Simulation summary

formula  space group  case  theory  formation energy [eV]
CsRbPdCl6  F-43m  Cu_{i}^{0}, 36-atom cell, chemical potentials of the pure elements  PET-OMat-S (machine-learned potential)  -0.36